{"compound": "AlN", "system": "hydrogen–carbon defect pair (H_i–C_N), charge +1, spin 1/2, about Cs symmetry, nucleus: Al with 3 N at 1.87 to 1.88 Å and 1 C at 2.00 Å, 2.0 Å from the atom with the most spin", "method": "HSE06 hybrid DFT", "quadrupole coupling eQVzz/h of ²⁷Al [MHz]": 7.58, "field-gradient asymmetry η": 0.30, "net spin on the atom (in its Voronoi cell) [electrons]": -0.003, "net s spin on the atom (in its PAW sphere) [electrons]": -0.002, "net p spin on the atom (in its PAW sphere) [electrons]": -0.005, "net d spin on the atom (in its PAW sphere) [electrons]": 0.002}
{"compound": "α-Al2O3", "system": "substitutional tin on the aluminum site, charge 0, spin 1/2, about C3 symmetry, nucleus: Al with 6 O at 1.85 to 1.97 Å, 3.67 Å from the atom with the most spin, mean of 3 alike", "method": "DD-PBE0 on HSE06 geometries", "remark": "this charge is never the stable one", "quadrupole coupling eQVzz/h of ²⁷Al [MHz]": 2.32, "net spin on the atom (in its Voronoi cell) [electrons]": 0.001}
{"compound": "sinoite (Si2N2O)", "system": "hydrogen–aluminum defect pair (H_i–Al_Si), charge +1, spin 1/2, about C1 symmetry, nucleus: Al with 1 O at 1.68 Å and 3 N at 1.78 to 1.93 Å, part of the defect, 1.88 Å from the atom with the most spin", "method": "DD-PBE0 on HSE06 geometries", "remark": "the sign means little, as η is near 1", "quadrupole coupling eQVzz/h of ²⁷Al [MHz]": -12.9}